r²SCAN run on CaCuSb (calcium copper antimonide) in P63/mmc finished: magnetic moment = 0.00 μB/atom